| compound | symmetry | case | method | remark | oxygen-17 quadrupole coupling constant (QCC) [MHz] | net unpaired spin inside the atomic Voronoi polyhedron [electrons] |
|---|---|---|---|---|---|---|
| sapphire (aluminum oxide) | - | iridium-for-aluminum substitution, charge +1, spin 1/2, about C3 symmetry, nucleus: O with 4 Al at 1.85 to 1.97 Å, 4.38 Å from the atom with the most spin, mean of 3 alike | r2SCAN on HSE06 geometries | - | 2.24 | 0.003 |
| polar orthorhombic hafnia | Pca2₁ | titanium-for-hafnium substitution, charge +1, spin 1/2, about C1 symmetry, nucleus: O with 1 Ti at 1.89 Å and 2 Hf at 2.22 to 2.52 Å, 2.29 Å from the atom with the most spin | r2SCAN on HSE06 geometries | a lower, rearranged state exists; the electron may be partly the host's own | -5.43 | 0.371 |